Simulation summary

GGA-PBEsol run on W self-diffusion in bulk bcc W (remark: the same calculation in r2SCAN missed its lab check) finished: migration barrier of the W vacancy = 1.76 eV, migration barrier of the W self-interstitial = 0.00 eV